compound; space group; functional; result
orthorhombic Y5RuSi2; No. 55; DFT-r2SCAN; "saturation magnetization 0.022 T; spin polarization at the Fermi level 16 %"
tetragonal MgBeSn2As4; No. 82; r2SCAN+rVV10; "electron density-of-states effective mass 0.32 m₀; CB effective density of states at 300 K 4.6e+18 cm^-3; energy separation to the next conduction band 0.42 eV; hole effective mass m_p* 0.40 m₀; effective hole mass for density of states calculations 1.0 m₀; effective density of states for holes at T = 300 K 2.6e+19 cm^-3"
NaAcCr2O8; I-4m2; DFT-r2SCAN; "formation energy relative to the convex hull 0.0 meV atom⁻¹; cohesive energy (E_coh) 5.27 eV per atom; D_calc 4.34 g/cm^3; formation energy E_f calculated with spin–orbit coupling (SOC) -2.413 eV per atom"
orthorhombic ScRu2Al10; No. 63; DFT-r2SCAN; "plasma frequency ω_p 2.17 eV; Fermi-surface rms average of v_F 3.10 ×10⁵ m/s; ρ_0λ product 35.5 ×10⁻¹⁶ Ω m²; lowest free-carrier plasma energy 1.89 eV; maximum plasma energy ħω_p 2.30 eV; ρλ product along the best axis 31.3 ×10⁻¹⁶ Ω m²"